[optB88-vdW//r2SCAN+rVV10] amorphous SiO2 with 4.1 OH per nm², (benzene)(1,3-cyclohexadiene)ruthenium adsorbed on a full inhibitor layer of bis(dimethylamino)dimethylsilane (bound by SiMe2(NMe2)2 + H* → SiC4H12N* + C2H7N; 2.1 per nm²), 1.45 nm² cell (remark: not checked against measurements; one patch of a glass that a learned potential made; the slab has a lower form): molecular E_ads, negative for exothermic adsorption = -1.03 eV